Calculated properties

- amorphous HfO2 layer between (001)-oriented TiN electrodes with an additional 5.2 oxygen atoms per square nanometre, added Ti atom (bonded to 6 O at 1.80 to 2.42 Å; 2.6 Å into the amorphous HfO2 from the electrode's outer plane) at Ti on Hf's site (2.6 Å into the amorphous HfO2 from the electrode's outer plane) in a stack: PBEsol ΔSCF on r2SCAN geometries (remark: atoms' shifts narrowly missed their lab check; one small model of the interface; the stack has a lower, rebuilt form; a final state screened by an electron from the metal, up to 1 eV under the poorly screened one) Ti 2p3/2 core-level binding energy referenced to EF and calibrated against one experimental peak 457.34 eV, Ti 2p core-level shift relative to the mean binding energy inside the defect-free electrode 1.83 eV, Ti 2p core-level shift in the initial-state approximation, relative to the average for atoms inside the electrode in the absence of the defect 1.49 eV, screening term of ΔBE(Ti 2p) vs. avg. BE inside the electrode without the defect 0.34 eV
- Ca vacancy defect on the CrB-type CaSi(001) surface terminated by both Ca and Si atoms, ideal, unreconstructed surface: RPBE (remark: the same calculation in r2SCAN missed its lab check on pure metals' adatoms; its lowest form is Si vacancy plus Si on Ca's site; a lower path may exist; this ideal face wouldn't be stable in equilibrium) migration energy barrier transverse to [100] 2.04 eV, migration barrier across [100] relative to the lowest metastable state on the path 1.51 eV
- β-Si3N4 (space group P6_3/m), Pt_{Si} center, total magnetic moment 1 μB for q = -3 and 0 μB for q = -4: HSE06 + one-dimensional multiphonon theory (remark: an unsure charge correction; the repulsion is overstated; depends on where the coupling is taken; such values missed their lab check badly, and real capture can be far faster) direct nonradiative multiphonon electron capture cross section at T = 300 K, initial charge state -3 6.9e-23 cm², direct nonradiative multiphonon electron capture cross section at T = 450 K, initial charge state -3 7.3e-22 cm², electron capture coefficient Cn at 300 K by direct multiphonon capture, initial charge state -3 9.5e-16 cm³/s, Ea of the electron capture cross section around 300 K, defect initially in charge state -3 0.16 eV
- clean (-111) face of HfO2 in the monoclinic phase, surface O atom (bonded to 2 Hf, and to Hf of the adsorbate; level with the adsorbate-free surface's top heavy atom) beside the adsorbed product of the step HfCl4 → HfCl3* + Cl*, surface coverage 0.76 nm⁻²: r2SCAN+rVV10 (remark: the product may have lower forms) O-Hf bond length (min) 2.09 angstrom, longest O–Hf bond length 2.24 angstrom, O(surface)-Hf(adsorbate) bond distance 1.95 angstrom